## a-In-Zn-O (cation ratio In:Zn = 1:3), Zn atom (neighbours O at 1.92, 1.94 and 1.94 Å; H at 1.64 Å; nearest metal Zn at 2.68 Å; 1.64 Å from the defect) at an O vacancy holding one H (charge -1; as H on metal; the missing O was bonded to 1 In and 3 Zn; nearest metals Zn at 1.5 Å, Zn at 1.8 Å, In at 2.0 Å, Zn at 2.5 Å and Zn at 3.1 Å)
DFT (r2SCAN) results
remark: not checked against measurements; a learned potential made the glass; it may ionize in a larger cell; metals trap two of the electrons, and in HSE06 such forms are almost never as stable as charge +1; without the cell's charged background, about 0.2 eV higher per unit of positive charge; with the core hole its sign may differ
initial-state Zn 1s binding-energy shift (relative to its element's mean in the defect-free film): 0.46 eV
initial-state Zn 1s binding-energy shift (relative to the same atom without the defect): 0.77 eV

## amorphous Ga2O3, Ga atom (bonded to 5 O at 1.91 to 1.99 Å), defect-free, quenched sample 2
DFT (r2SCAN) results
remark: such values missed their lab check; a learned potential made the glass
quadrupole coupling C_Q of ⁷¹Ga: 16.5 MHz
field-gradient asymmetry η: 0.17

## methylated amorphous SiO2 (a model of SiOCH), with 2.8 Si-CH3 and 1.4 OH per nm², carrying the product of O-H* + Ru(cymene)(chd) → O-Ru(cymene)(chd·H)*, reaction Ru(cymene)(chd·H)* + H2 → RuH(cymene)(chd·H)* + H* (with that H on an atom that held the fragment), 1.45 nm² cell
ωB97M-V//r²SCAN+rVV10 results
remark: not checked against measurements; a product has no bond to the surface, and might desorb; one patch of a glass that a learned potential made; other bonds change too; the slab may have a lower form
reaction energy (from the separated reactants to the adsorbed products): -0.58 eV

## gas-phase ion-pair dissociation e⁻ + GeCl₃I → GeCl₂I⁺ + Cl⁻ + e⁻
PBE0-D3(BJ)//ωB97X-D3(BJ) results
remark: not checked against measurements
thermochemical threshold energy at 0 K: 8.26 eV

## NH₂/NH-terminated amorphous Si₃N₄ (4.3 NH₂/nm², 4.3 NH/nm²), reaction N-H* + Ru(tmm)(CO)3 → N-Ru(CO)3(tmm·H)* (Ru(tmm)(CO)3 = tricarbonyl(trimethylenemethane)ruthenium) at a full inhibitor layer of HCOOH (bound by HCOOH + NH2* → CHO2* + NH3; 4.3 per nm²), less one molecule per cell,, in-plane cell area 1.16 nm²
optB88-vdW//r²SCAN+rVV10 results
remark: not checked against measurements; its edge-sharing tetrahedra may be unusually reactive; one patch of a glass that a learned potential made; the slab has a lower form
reaction energy (from the separated reactants to the adsorbed products): -0.25 eV

## gas-phase reaction PbH3 → PbH2 + H
a collision-limit estimate on r²SCAN-D4//PBE0-D3(BJ) results
remark: not checked against measurements
log10 of an upper bound on the high-pressure rate constant in s⁻¹ (200 °C): 0.0
log10 of an upper bound on the high-pressure rate constant in s⁻¹ (300 °C): 2.8
log10 of an upper bound on the high-pressure rate constant in s⁻¹ (400 °C): 4.8

## initially bare Cu(100), after adsorbing 1.0 I per nm², reaction 1/2 I2(g) → I(surface), 1.01 nm² cell
r²SCAN+rVV10 results
remark: this method missed its lab check
mean reaction energy (from zero up to this coverage): -2.25 eV

## a free-standing (101) film of 3 cation layers cut from polar orthorhombic (Pca21) HfO2, polar axis c, bare, faces named by its polarization as cut
HSE06 on r²SCAN+rVV10 geometries results
remark: not checked against measurements
energy of the crystal that it was cut from relative to the bulk monoclinic (P21/c) phase: 72.4 meV per cation

## the gas-phase dissociative ionization e⁻ + Te(iPr)F → Te(iPr)⁺ + F + 2 e⁻
r²SCAN-D4//ωB97X-D3(BJ) results
remark: not checked against measurements
thermochemical threshold energy at 0 K: 11.60 eV

## otherwise H-passivated GaN(0001) slab in which one Si replaces the nearest like top-layer atom not bonded to the reactive site, reaction NH2* + H* → NH3(g) (recombinative desorption) at two neighbouring top atoms (Ga-NH2 and Ga-H), 0.75 ML H coverage, 1.05 nm² surface cell
RPBE//r²SCAN+rVV10 results
remark: r2SCAN+rVV10 missed its lab check on barriers; a higher saddle may lie on the way; the surface rearranged as it relaxed
activation barrier: 1.58 eV
reverse barrier (from the adsorbed products): 0.52 eV
overall barrier (largest rise from any state to a later one, desorption included): 1.97 eV

## dissociative electron attachment to gas-phase CHFI yielding H⁻ and CFI
r²SCAN-D4//ωB97X-D3(BJ) results
remark: not checked against measurements
thermochemical threshold energy at 0 K: 2.77 eV

## the aqueous cleavage of the Si-Cl bond of SiH3-Cl by acid hydrolysis with H3O⁺, 3 further explicit waters, etchant at 1 mol/L, associative path
r²SCAN-D4/SMD//B3LYP-D4 results
remark: this method missed its lab check; no saddle was found, so a constrained structure stands in for it; probably too high, as the hydronium must stay beside the bond
Gibbs energy of the first transition state relative to the separated reactants (Si-O forms, 25 °C): 52.0 kJ/mol